At the ωB97M-V//ωB97X-D3(BJ) level, gas-phase CF₃⁺ formation via e⁻ + C₂F₅Cl → CF₂Cl + CF₃⁺ + 2e⁻ (parent molecule: chloropentafluoroethane) shows a thermochemical threshold energy at 0 K of 12.94 eV.

According to r²SCAN+rVV10, an inhibitor layer of (3-aminopropyl)triethoxysilane (bound by APTES → SiC9H22NO3* + H*, opening a bond of the surface) on amorphous Si₃N₄ with 4.3 NH₂ and 4.3 NH per 100 Å² of surface (in-plane cell area 1.16 nm², areal density of 0.9 molecules/nm²) (remark: one patch of a glass that a learned potential made; sensitive to the site; the slab has a lower form; this layer may not form) has a mean length of the N-Si bonds to the surface of 1.72 Å, a mean Bader charge of a molecule's largest adsorbed fragment of -0.82 e and a change in the cell's dipole moment from the uninhibited surface (positive if its positive end points outward) of 0.18 e Å.

According to HSE06-D3//r²SCAN+rVV10, atomic O adsorbed on α-cristobalite SiO2(101) with 4.9 Si-CH3 per nm² (adsorbate surface density 0.61 × 10¹⁸ m⁻²) (remark: not checked against measurements; at best metastable, as a reacted form is lower in r2SCAN+rVV10) has an adsorption energy (negative if bound) of -0.08 eV and an adsorption energy (against half a free O2 molecule) of 2.64 eV.

At the HSE06 level, a regular Si-Si bond with added F near the interface of SiO2 on Si(001) (in the amorphous SiO₂, 0.2 Å away from interface 2) (remark: one site in one model; not checked against measurements) shows a binding energy (positive if bound) relative to interstitial F 7.0 Å into the Si (Fermi level at the VBM of Si) of 0.91 eV and a binding energy (positive if bound) relative to interstitial F 7.0 Å into the Si (Fermi level at mid-gap of Si) of 0.91 eV.

According to PBE0-D3(BJ) on r²SCAN+rVV10 geometries, the reaction Sc-O + H2O → Sc-OH + H-O of one molecule with one Sc-O bond in vitreous Sc₂O₃ (for one 2.04 Å Sc–O linkage taken as typical, its attacked Sc having 5 bonds to O and its outgoing O bridging 4 Sc at 88°, 89° and 134° to the linkage) (remark: a learned potential made the glass) has a theoretical gap of the cell at Γ (before the molecule comes) of 6.29 eV.

At the r²SCAN+rVV10 level, a single Cu atom adsorbed on Ta(100) shows a distance to the nearest Ta atom (at the easiest hop's saddle) of 2.56 Å, a height above the clean surface's outermost atom (at the easiest hop's saddle) of 2.07 Å, a Bader charge (at the easiest hop's saddle) of -0.50 e and a magnitude of its Hirshfeld spin moment (at the easiest hop's saddle) of 0.00 μB.

According to r²SCAN+rVV10, the band of the N-C stretch of CH3 bonded to N (mixed with the rock of CH3 bonded to N; N-C stretch of CH2 bonded to C and N; the higher in wavenumber of 2 such; one mode per cell) at the reacting site after the step Hf(NEtMe)4 → Hf(NEtMe)3* + NEtMe* on bare Si(100), with buckled dimers (p(2×2)) (1.2 nm² cell) (remark: the product may have lower forms) has a harmonic wavenumber of 1167 cm-1.

At the TASK on r²SCAN geometries level, antimony-doped Si₃Ge (P-4m2) with [Sb_Si] = 1.5×10²¹ cm⁻³ (4.17% of that sublattice) (ordered alloy, periodic array of neutral dopants, site beside 2 Si and 2 Ge, at the undoped r2SCAN lattice, site symmetry mm2, no spin-orbit coupling) (remark: the same calculation in HSE06 missed its lab check; another form is close in energy, and other methods may prefer it) shows a theoretical change in the band gap on doping (between the host-like band edges) of -0.046 eV.